Computed values

[PBEsol] LaPd2Au4 [#139], on the lattice of SrPd2Au4: resistivity from phonons at 300 K (in the basal plane) = 10.38 μΩ cm, resistivity from phonons at 300 K (along c) = 27.23 μΩ cm, electron-phonon coupling constant λ = 0.217, electrons' mean free path at 300 K = 13.40 nm
[r2SCAN] TiVNi [#107], on the lattice of TiNbNi: resistivity from phonons at 300 K (in the basal plane) = 66.03 μΩ cm, resistivity from phonons at 300 K (along c) = 80.90 μΩ cm, electron-phonon coupling constant λ = 0.575, electrons' mean free path at 300 K = 2.613 nm
[r2SCAN] TaHf2AlB8 [#191]: resistivity from phonons at 300 K (in the basal plane) = 12.47 μΩ cm, resistivity from phonons at 300 K (along c) = 18.26 μΩ cm, electron-phonon coupling constant λ = 0.351, electrons' mean free path at 300 K = 12.88 nm
[r2SCAN] Sc2Zn [I4/mmm], on the lattice of Hf2Zn: resistivity from phonons at 300 K (in the basal plane) = 87.22 μΩ cm, resistivity from phonons at 300 K (along c) = 59.09 μΩ cm, electron-phonon coupling constant λ = 0.425, electrons' mean free path at 300 K = 2.637 nm
[r2SCAN] Ta2W2Ti [I4mm]: resistivity from phonons at 300 K (in the basal plane) = 26.16 μΩ cm, resistivity from phonons at 300 K (along c) = 54.67 μΩ cm, electron-phonon coupling constant λ = 1.108, electrons' mean free path at 300 K = 2.457 nm
[PBEsol] LuZrGe [#129], on the lattice of ScZrGe: resistivity from phonons at 300 K (in the basal plane) = 33.02 μΩ cm, resistivity from phonons at 300 K (along c) = 64.56 μΩ cm, electron-phonon coupling constant λ = 0.437, electrons' mean free path at 300 K = 4.155 nm
[PBEsol] Ti4CuAg [#123], on the lattice of Ti4AuAg: resistivity from phonons at 300 K (in the basal plane) = 45.49 μΩ cm, resistivity from phonons at 300 K (along c) = 42.23 μΩ cm, electron-phonon coupling constant λ = 0.358, electrons' mean free path at 300 K = 4.562 nm
[r2SCAN] ZrCuGe2 [#129]: resistivity from phonons at 300 K (in the basal plane) = 19.83 μΩ cm, resistivity from phonons at 300 K (along c) = 40.73 μΩ cm, electron-phonon coupling constant λ = 0.441, electrons' mean free path at 300 K = 6.637 nm
[PBEsol] AlB2-type VB2: resistivity from phonons at 300 K (in the basal plane) = 8.194 μΩ cm, resistivity from phonons at 300 K (along c) = 6.149 μΩ cm, electron-phonon coupling constant λ = 0.298, electrons' mean free path at 300 K = 10.12 nm; vs lab value: resistivity = 16 μΩ cm
[r2SCAN] HfAg5 [#123]: resistivity from phonons at 300 K (in the basal plane) = 18.17 μΩ cm, resistivity from phonons at 300 K (along c) = 24.82 μΩ cm, electron-phonon coupling constant λ = 0.629, electrons' mean free path at 300 K = 8.152 nm
[r2SCAN] Hf4CB3 [#123]: resistivity from phonons at 300 K (in the basal plane) = 8.020 μΩ cm, resistivity from phonons at 300 K (along c) = 20.73 μΩ cm, electron-phonon coupling constant λ = 0.352, electrons' mean free path at 300 K = 10.57 nm
[r2SCAN] Ta3Ti3Ge2Si [#189], on the lattice of Zr3Ti3Ge2Si (remark: doubtful): resistivity from phonons at 300 K (in the basal plane) = 195.7 μΩ cm, resistivity from phonons at 300 K (along c) = 297.4 μΩ cm, electron-phonon coupling constant λ = 0.617, electrons' mean free path at 300 K = 1.484 nm
[r2SCAN] LaMgPtGe2 [#119]: resistivity from phonons at 300 K (in the basal plane) = 19.89 μΩ cm, resistivity from phonons at 300 K (along c) = 25.91 μΩ cm, electron-phonon coupling constant λ = 0.287, electrons' mean free path at 300 K = 11.07 nm
[r2SCAN] YTe [#129]: resistivity from phonons at 300 K (in the basal plane) = 38.53 μΩ cm, resistivity from phonons at 300 K (along c) = 134.9 μΩ cm, electron-phonon coupling constant λ = 0.703, electrons' mean free path at 300 K = 4.183 nm
[r2SCAN] CuAl4Si [#166], on the lattice of PtAl4Si: resistivity from phonons at 300 K (in the basal plane) = 11.63 μΩ cm, resistivity from phonons at 300 K (along c) = 22.25 μΩ cm, electron-phonon coupling constant λ = 0.493, electrons' mean free path at 300 K = 9.715 nm
[r2SCAN] AlB2-type ZrB2 [P6/mmm]: resistivity from phonons at 300 K (in the basal plane) = 4.863 μΩ cm, electron-phonon coupling constant λ = 0.126, electrons' mean free path at 300 K = 46.85 nm; vs lab value: resistivity = 9.2 μΩ cm (hexagonal)